Computed values

Calculations on TbFe6Ge6 in Cmcm with r2SCAN+DMFT at 600 K with a fixed double counting yield a relative resistivity variation (assumed scattering rate 1/τ → 0.1/τ) of 17 % and a paramagnetic DMFT electronic thermal conductivity at 600 K of 11.3 W/m·K.
Calculations on V2B3 in Cmcm with DFT (r2SCAN) yield a bulk modulus of 294 GPa.